DFT results

8H-ZnS, under biaxial strain of +0.8% in the (0001) plane by DFT-r2SCAN => harmonic mean of the directional hole effective masses 0.440 mₑ, energy relative to the unstrained structure 1.150 meV/atom, average in-plane stress (σxx + σyy)/2 (tensile > 0) 1.313 GPa; vs observed: unstrained ZnS (phase not stated): hole mass 0.58 m_e
ordered PbZr0.5Ti0.5O3 (space group #99) by GLLB-SC => harmonic mean of the directional hole effective masses 0.649 mₑ
Cs3Na2Cl5 (space group P4/mmm) by DFT-PBE (remark: doubtful) => harmonic mean of the directional hole effective masses 1.977 mₑ
In2Al3NP4 (space group #8) by DFT-PBEsol => harmonic mean of the directional hole effective masses 0.427 mₑ
LiCl (space group P63mc) by DFT-PBE => harmonic mean of the directional hole effective masses 1.367 mₑ
Sr2HfSnO6 (space group I4/m), -3% uniaxial strain along [110] by DFT-PBE (remark: doubtful) => harmonic mean of the directional hole effective masses 2.054 mₑ
GeHf2O6 (space group #21), under biaxial strain of +1% in the (100) plane by DFT-r2SCAN (remark: doubtful) => harmonic mean of the directional hole effective masses 2.774 mₑ
ordered Si2.5Ge0.5N4 (space group #6) by DFT-PBEsol => harmonic mean of the directional hole effective masses 1.072 mₑ
YScAl2N4 (space group #25) by DFT-PBEsol => harmonic mean of the directional hole effective masses 0.421 mₑ
Zr3SiO8 (space group #47) by DFT-PBEsol => harmonic mean of the directional hole effective masses 1.071 mₑ
Ga2AlN3 (space group #44) by rSCAN => harmonic mean of the directional hole effective masses 0.501 mₑ
PbGeSiS6 (space group P2) by DFT-PBE (remark: doubtful: the gap is so narrow that the bands may be inverted) => harmonic mean of the directional hole effective masses 0.736 mₑ
ordered AgTa0.5Nb0.5O3 (space group #148) by mBJ (remark: doubtful) => harmonic mean of the directional hole effective masses 2.271 mₑ
La3Si2N3O4 (space group #71), under biaxial strain of +0.75% in the (001) plane by DFT-PBE => harmonic mean of the directional hole effective masses 0.958 mₑ, energy relative to the unstrained structure 1.329 meV/atom, average in-plane stress (σxx + σyy)/2 (tensile > 0) 2.356 GPa
TiSiO4 (space group #5), under biaxial strain of +1% in the (010) plane by optB88-vdW (remark: doubtful) => harmonic mean of the directional hole effective masses 2.027 mₑ
ZrSiO4 (space group #65) by WC => harmonic mean of the directional hole effective masses 1.680 mₑ